First-principles data

We ran r2SCAN+rVV10 shifted to the HSE06 gap on KCs$_{2}$As in #194 and found that its calculated absorption onset relative to the band gap is 0.40 eV, its direct absorption edge (α = 10 μm⁻¹) is 1.62 eV, its direct optical absorption coefficient α at λ = 589 nm is 54 per μm and its photovoltaic efficiency limit of a 0.5 μm film from direct optical transitions is 15.9 %.

When AgSrBr$_{6}$ in #2 is calculated with r2SCAN+rVV10 shifted to the HSE06 gap, the calculated absorption onset relative to the band gap is 0.11 eV, the direct absorption edge (α = 10 μm⁻¹) is 1.14 eV, the direct optical absorption coefficient α at λ = 589 nm is 22 per μm and the photovoltaic efficiency limit of a 0.5 μm film from direct optical transitions is 24.0 %.

When CsRb2CrO4 in I-42m is calculated with r2SCAN+U shifted to the HSE06 gap, the calculated absorption onset relative to the band gap is 0.25 eV, the direct absorption edge (α = 10 μm⁻¹) is 4.92 eV, the direct optical absorption coefficient α at λ = 589 nm is 0.00 per μm and the photovoltaic efficiency limit of a 0.5 μm film from direct optical transitions is 2.6 %.

When RuRhSr$_{2}$O$_{8}$ in #1 is calculated with r2SCAN shifted to the HSE06 gap, the calculated absorption onset relative to the band gap is 0.07 eV, the direct absorption edge (α = 10 μm⁻¹) is 1.63 eV, the direct optical absorption coefficient α at λ = 589 nm is 13 per μm and the photovoltaic efficiency limit of a 0.5 μm film from direct optical transitions is 30.1 %.

We ran r2SCAN+rVV10 shifted to the HSE06 gap on FeCoS$_{2}$ in #39 and found that its calculated absorption onset relative to the band gap is 0.00 eV, its direct absorption edge (α = 10 μm⁻¹) is 1.92 eV, its direct optical absorption coefficient α at λ = 589 nm is 34 per μm and its photovoltaic efficiency limit of a 0.5 μm film from direct optical transitions is 24.9 %.

When AuNaI$_{6}$ in #2 is calculated with r2SCAN+rVV10 shifted to the HSE06 gap, the calculated absorption onset relative to the band gap is 0.05 eV, the direct absorption edge (α = 10 μm⁻¹) is 1.68 eV, the direct optical absorption coefficient α at λ = 589 nm is 36 per μm and the photovoltaic efficiency limit of a 0.5 μm film from direct optical transitions is 28.9 %.

When Li4Sc3AlSe8 in R-3m is calculated with r2SCAN shifted to the HSE06 gap, the calculated absorption onset relative to the band gap is 0.49 eV, the direct absorption edge (α = 10 μm⁻¹) is 2.84 eV, the direct optical absorption coefficient α at λ = 589 nm is 1.0 per μm and the photovoltaic efficiency limit of a 0.5 μm film from direct optical transitions is 21.5 %.

We ran r2SCAN+rVV10 shifted to the HSE06 gap on AgAsSe$_{2}$ in #148 and found that its calculated absorption onset relative to the band gap is 0.19 eV, its direct absorption edge (α = 10 μm⁻¹) is 2.35 eV, its direct optical absorption coefficient α at λ = 589 nm is 2.9 per μm and its photovoltaic efficiency limit of a 0.5 μm film from direct optical transitions is 23.5 %.

We ran r2SCAN+rVV10 shifted to the HSE06 gap on Ag$_{2}$RbCs$_{3}$Sb$_{2}$ in #6 and found that its calculated absorption onset relative to the band gap is 0.22 eV, its direct absorption edge (α = 10 μm⁻¹) is 2.34 eV, its direct optical absorption coefficient α at λ = 589 nm is 1.6 per μm and its photovoltaic efficiency limit of a 0.5 μm film from direct optical transitions is 22.0 %.

When BiTl$_{5}$S$_{4}$ in #12 is calculated with r2SCAN+rVV10 shifted to the HSE06 gap, the calculated absorption onset relative to the band gap is 0.55 eV, the direct absorption edge (α = 10 μm⁻¹) is 2.01 eV, the direct optical absorption coefficient α at λ = 589 nm is 13 per μm and the photovoltaic efficiency limit of a 0.5 μm film from direct optical transitions is 18.7 %.

We ran r2SCAN+rVV10 shifted to the HSE06 gap on Ti$_{2}$TeS$_{6}$ in #12 and found that its calculated absorption onset relative to the band gap is 0.37 eV, its direct absorption edge (α = 10 μm⁻¹) is 1.36 eV, its direct optical absorption coefficient α at λ = 589 nm is 39 per μm and its photovoltaic efficiency limit of a 0.5 μm film from direct optical transitions is 16.6 %.

We ran r2SCAN+rVV10 shifted to the HSE06 gap on LiBaSb in P63/mmc and found that its calculated absorption onset relative to the band gap is 0.23 eV, its direct absorption edge (α = 10 μm⁻¹) is 2.05 eV, its direct optical absorption coefficient α at λ = 589 nm is 13 per μm and its photovoltaic efficiency limit of a 0.5 μm film from direct optical transitions is 25.3 %.

We ran r2SCAN+U shifted to the HSE06 gap on FrVMo2O8 in P-3m1 and found that its calculated absorption onset relative to the band gap is 0.30 eV, its direct absorption edge (α = 10 μm⁻¹) is 3.83 eV, its direct optical absorption coefficient α at λ = 589 nm is 0.00 per μm and its photovoltaic efficiency limit of a 0.5 μm film from direct optical transitions is 3.3 %.

We ran r2SCAN shifted to the HSE06 gap on Na2RuOsO6 in P21/c and found that its calculated absorption onset relative to the band gap is 0.06 eV, its direct absorption edge (α = 10 μm⁻¹) is 1.16 eV, its direct optical absorption coefficient α at λ = 589 nm is 41 per μm and its photovoltaic efficiency limit of a 0.5 μm film from direct optical transitions is 27.3 %.

When AmSbO$_{4}$ in #14 is calculated with r2SCAN shifted to the HSE06 gap, the calculated absorption onset relative to the band gap is 0.07 eV, the direct absorption edge (α = 10 μm⁻¹) is 5.09 eV, the direct optical absorption coefficient α at λ = 589 nm is 0.00 per μm and the photovoltaic efficiency limit of a 0.5 μm film from direct optical transitions is 14.2 %.

We ran r2SCAN shifted to the HSE06 gap on Re$_{4}$Sr$_{7}$O$_{19}$ in #12 and found that its calculated absorption onset relative to the band gap is 0.06 eV, its direct absorption edge (α = 10 μm⁻¹) is 1.20 eV, its direct optical absorption coefficient α at λ = 589 nm is 40 per μm and its photovoltaic efficiency limit of a 0.5 μm film from direct optical transitions is 29.0 %.

When V$_{3}$TeI$_{4}$Br$_{3}$ in #1 is calculated with r2SCAN+U+rVV10 shifted to the HSE06 gap, the calculated absorption onset relative to the band gap is 0.07 eV, the direct absorption edge (α = 10 μm⁻¹) is 1.70 eV, the direct optical absorption coefficient α at λ = 589 nm is 12 per μm and the photovoltaic efficiency limit of a 0.5 μm film from direct optical transitions is 29.0 %.

We ran r2SCAN+U shifted to the HSE06 gap on Ni$_{5}$Li$_{4}$O$_{10}$ in #2 and found that its calculated absorption onset relative to the band gap is 0.17 eV, its direct absorption edge (α = 10 μm⁻¹) is 2.80 eV, its direct optical absorption coefficient α at λ = 589 nm is 0.00 per μm and its photovoltaic efficiency limit of a 0.5 μm film from direct optical transitions is 16.0 %.

When Bi$_{4}$Pd$_{4}$Zr$_{3}$ in #121 is calculated with r2SCAN shifted to the HSE06 gap, the calculated absorption onset relative to the band gap is 0.72 eV, the direct absorption edge (α = 10 μm⁻¹) is 1.41 eV, the direct optical absorption coefficient α at λ = 589 nm is 61 per μm and the photovoltaic efficiency limit of a 0.5 μm film from direct optical transitions is 9.3 %.

We ran r2SCAN+rVV10 shifted to the HSE06 gap on NpRbH$_{2}$Cl$_{8}$ in #2 and found that its calculated absorption onset relative to the band gap is 0.87 eV, its direct absorption edge (α = 10 μm⁻¹) is 3.65 eV, its direct optical absorption coefficient α at λ = 589 nm is 0.00 per μm and its photovoltaic efficiency limit of a 0.5 μm film from direct optical transitions is 2.3 %.

When InSrP in #156 is calculated with r2SCAN+rVV10 shifted to the HSE06 gap, the calculated absorption onset relative to the band gap is 0.34 eV, the direct absorption edge (α = 10 μm⁻¹) is 2.02 eV, the direct optical absorption coefficient α at λ = 589 nm is 12 per μm and the photovoltaic efficiency limit of a 0.5 μm film from direct optical transitions is 21.7 %.

We ran r2SCAN shifted to the HSE06 gap + SOC on BiK in #14 and found that its calculated absorption onset relative to the band gap is 0.05 eV, its direct absorption edge (α = 10 μm⁻¹) is 0.94 eV, its direct optical absorption coefficient α at λ = 589 nm is 41 per μm and its photovoltaic efficiency limit of a 0.5 μm film from direct optical transitions is 19.5 %.

When Nb$_{3}$SeI$_{6}$Br in #156 is calculated with r2SCAN+rVV10 shifted to the HSE06 gap, the calculated absorption onset relative to the band gap is 0.10 eV, the direct absorption edge (α = 10 μm⁻¹) is 1.65 eV, the direct optical absorption coefficient α at λ = 589 nm is 11 per μm and the photovoltaic efficiency limit of a 0.5 μm film from direct optical transitions is 30.8 %.

We ran r2SCAN+rVV10 shifted to the HSE06 gap on CrTl$_{3}$S$_{3}$ in #11 and found that its calculated absorption onset relative to the band gap is 0.88 eV, its direct absorption edge (α = 10 μm⁻¹) is 2.11 eV, its direct optical absorption coefficient α at λ = 589 nm is 9.8 per μm and its photovoltaic efficiency limit of a 0.5 μm film from direct optical transitions is 11.0 %.

We ran r2SCAN shifted to the HSE06 gap on Zn2GeAs4 in Pnma and found that its calculated absorption onset relative to the band gap is 0.40 eV, its direct absorption edge (α = 10 μm⁻¹) is 2.00 eV, its direct optical absorption coefficient α at λ = 589 nm is 12 per μm and its photovoltaic efficiency limit of a 0.5 μm film from direct optical transitions is 20.9 %.

We ran r2SCAN+rVV10 shifted to the HSE06 gap on Sn$_{2}$SrCs$_{3}$Br$_{9}$ in #164 and found that its calculated absorption onset relative to the band gap is 0.11 eV, its direct absorption edge (α = 10 μm⁻¹) is 3.03 eV, its direct optical absorption coefficient α at λ = 589 nm is 0.00 per μm and its photovoltaic efficiency limit of a 0.5 μm film from direct optical transitions is 8.9 %.

When Rb2OsF6 in I4/mmm is calculated with r2SCAN shifted to the HSE06 gap, the calculated absorption onset relative to the band gap is 1.42 eV, the direct absorption edge (α = 10 μm⁻¹) is 7.12 eV, the direct optical absorption coefficient α at λ = 589 nm is 0.00 per μm and the photovoltaic efficiency limit of a 0.5 μm film from direct optical transitions is 0.3 %.

When LaLi$_{2}$KSb$_{2}$ in #164 is calculated with r2SCAN+rVV10 shifted to the HSE06 gap, the calculated absorption onset relative to the band gap is 0.60 eV, the direct absorption edge (α = 10 μm⁻¹) is 1.77 eV, the direct optical absorption coefficient α at λ = 589 nm is 35 per μm and the photovoltaic efficiency limit of a 0.5 μm film from direct optical transitions is 16.2 %.

When AgCaSeF in #129 is calculated with r2SCAN shifted to the HSE06 gap, the calculated absorption onset relative to the band gap is 0.03 eV, the direct absorption edge (α = 10 μm⁻¹) is 3.41 eV, the direct optical absorption coefficient α at λ = 589 nm is 1.4 per μm and the photovoltaic efficiency limit of a 0.5 μm film from direct optical transitions is 20.3 %.

We ran r2SCAN shifted to the HSE06 gap on Ag2AuNpO6 in C2/m and found that its calculated absorption onset relative to the band gap is 0.21 eV, its direct absorption edge (α = 10 μm⁻¹) is 1.83 eV, its direct optical absorption coefficient α at λ = 589 nm is 13 per μm and its photovoltaic efficiency limit of a 0.5 μm film from direct optical transitions is 25.3 %.

When Sr2TmMoO6 in C2/m is calculated with r2SCAN+U shifted to the HSE06 gap (remark: 4f levels left out), the calculated absorption onset relative to the band gap is 1.77 eV, the direct absorption edge (α = 10 μm⁻¹) is 3.28 eV, the direct optical absorption coefficient α at λ = 589 nm is 0.46 per μm and the photovoltaic efficiency limit of a 0.5 μm film from direct optical transitions is 8.6 %.

We ran r2SCAN shifted to the HSE06 gap on SnZnP$_{14}$ in #62 and found that its calculated absorption onset relative to the band gap is 0.21 eV, its direct absorption edge (α = 10 μm⁻¹) is 2.50 eV, its direct optical absorption coefficient α at λ = 589 nm is 1.1 per μm and its photovoltaic efficiency limit of a 0.5 μm film from direct optical transitions is 17.9 %.